Calculated properties

crystal	symmetry	system	functional	remark	result
iridium	Fm-3m	free-standing 0.77 nm thick (100) film, number of atomic layers: 4, T: 300 K, transport axis: [011]	RPBE on rescaled r2SCAN geometries	not checked against measurements	ballistic conductance per width (Fermi level shifted by -0.2 eV) 19.8 G₀/nm; ballistic conductance per width (Fermi level shifted by -0.1 eV) 22.0 G₀/nm; ballistic conductance per width (Fermi level shifted by +0.1 eV) 20.4 G₀/nm; ballistic conductance per width (Fermi level shifted by +0.2 eV) 17.2 G₀/nm
gold	Fm-3m	free-standing 0.41 nm thick (100) film, number of atomic layers: 2, T: 300 K, transport axis: [001]	PBEsol + non-self-consistent spin-orbit coupling on rescaled r2SCAN geometries	not checked against measurements	ballistic conductance per width 5.52 G₀/nm; ballistic conductance per cross-sectional area 1.05 ×10¹⁵ S/m²; ratio to the bulk's ballistic conductance per area 1.19; ratio to the bulk's conductivity (at the same constant relaxation time) 1.15
MoP	P-6m2	free-standing 3.02 nm thick (0001) film, 19 atomic layers, both faces Mo-terminated, 300 K, current along [1-100]	PBEsol on rescaled r2SCAN geometries	not checked against measurements	ballistic conductance per width 24.3 G₀/nm; ballistic conductance per cross-sectional area 0.628 ×10¹⁵ S/m²; ratio to the bulk's ballistic conductance per area 1.01; ratio to the bulk's conductivity (at the same constant relaxation time) 0.698
molybdenum disilicide	I4/mmm	free-standing 1.13 nm thick (110) film, number of atomic layers: 5, T: 300 K, transport axis: [1-1-1]	PBEsol on rescaled r2SCAN geometries	not checked against measurements	ballistic conductance per width (Fermi level shifted by -0.2 eV) 5.90 G₀/nm; ballistic conductance per width (Fermi level shifted by -0.1 eV) 5.69 G₀/nm; ballistic conductance per width (Fermi level shifted by +0.1 eV) 5.95 G₀/nm; ballistic conductance per width (Fermi level shifted by +0.2 eV) 6.42 G₀/nm